Computed values

formula & space group & system & theory & remark & surface energy [J/m²] \\
\hline
(110)-oriented AuGeP$_{2}$ surface & I$\bar{4}$2d, #122 & slab thickness = 9.8 Å & DFT (r2SCAN) & - & 0.61 \\
YTaGe & P4/nmm & (100) surface, 4.0 Å film & HSEsol+SOC & doubtful: it includes the strain energy of another functional's geometry & 1.97 \\